First-principles data

We ran DFT (PBEsol) on the (112̄0) facet of IrCu₃ (space group R3̄m) (7.8 Å film) and found that its vacuum work function is 4.57 eV.
When a (112̄0)-cut slab of LaAuGe (about 9 Å thick (on the ordered crystal's own axes), with Cd for the outermost Au) is calculated with HISS, the vacuum work function is 4.18 eV.
We ran r2SCAN meta-GGA on the (100) surface of Ta2VRu5 (space group Pbam) (10.7 Å film) and found that its vacuum work function is 4.06 eV.
We ran HSE06 hybrid DFT on As_Te (next to 3 Hf) in a sheet of Hf₂TiSe₂Te₄ (1 in 12) (remark: doubtful) and found that its vacuum work function is 5.42 eV.
When the (110) facet of NbCoCuIn (space group F4̄3m) (10.8 Å film) is calculated with SCAN+rVV10, the vacuum work function is 4.63 eV.
When the (11-20) surface of Zr2Se (space group P63/mmc) (6.9 Å film) is calculated with BEEF-vdW, the vacuum work function is 3.79 eV.
We ran optB86b-vdW on the (110) facet of CuAu-type LiBi (11.8 Å film) (remark: doubtful) and found that its vacuum work function is 4.10 eV.
We ran BEEF-vdW on the (010) facet of Mo₂C (space group Pnnm) (13.0 Å film) and found that its vacuum work function is 4.00 eV. Experimentally, Mo2C (phase not stated) has a work function of 4.74 eV.
We ran r2SCAN meta-GGA on the (110) facet of WPtNi (space group I4mm) (9.6 Å film) and found that its vacuum work function is 4.88 eV.
We ran r2SCAN meta-GGA on the (100) facet of MgNiP (space group P4/nmm) (9.4 Å film) and found that its vacuum work function is 4.18 eV.
When the (110) facet of Mg₄Au₃Ga (space group P4/mmm) (11.6 Å film) is calculated with r2SCAN meta-GGA, the vacuum work function is 4.06 eV.
We ran HSE06 hybrid DFT on the (110) facet of Ti₃Ni₅ (space group P4/mmm) (10.8 Å film) and found that its vacuum work function is 4.10 eV.
We ran HSE06 hybrid DFT on the (100) facet of TiV₂N (space group P4/nmm) (7.5 Å film) and found that its vacuum work function is 3.41 eV.
When the (110) facet of Pt₃AuZn₄ (space group P4/mmm) (6.0 Å film) is calculated with HSE06 hybrid DFT, the vacuum work function is 4.65 eV.
We ran HSE06 hybrid DFT on a (010)-cut slab of NbMo₄ (about 9 Å thick ({110} on the underlying cubic axes), with Re for the outermost Mo) and found that its vacuum work function is 4.87 eV.
When the (100) facet of Nb₅In₂ (space group C2/m) (5.0 Å film) is calculated with HSE06 hybrid DFT, the vacuum work function is 3.68 eV.
When the (110) facet of ZrPd₂In (space group P4/mmm) (7.2 Å film) is calculated with r2SCAN meta-GGA, the vacuum work function is 4.21 eV.
We ran PBEsol+D4 on the (100) surface of UBiTe (space group P4/nmm) (4.3 Å film) and found that its vacuum work function is 4.29 eV.
When the (110) surface of Pt4PdCu4 (space group I4/mmm) (11.3 Å film) is calculated with r2SCAN meta-GGA, the vacuum work function is 5.10 eV.
We ran optB86b-vdW+SOC on the (110) facet of wolframite-type FeMoO₄ (3.6 Å film) and found that its vacuum work function is 5.77 eV.
When the (100) surface of Ta4Co5 (space group I4/mmm) (16.0 Å film) is calculated with HSE06 hybrid DFT, the vacuum work function is 3.88 eV.
When the (110) facet of Mn₂FeAl₃ (space group P4/mmm) (6.0 Å film) is calculated with DFT (PBEsol), the vacuum work function is 4.80 eV.
When the (101̄0) facet of La₆ZnBi₂ (space group P6̄2m) (22.4 Å film) is calculated with r2SCAN meta-GGA, the vacuum work function is 2.79 eV.
We ran optB86b-vdW on a (100)-cut slab of IrSn₄ (about 13 Å thick, with Ge for the outermost Sn) and found that its vacuum work function is 4.61 eV.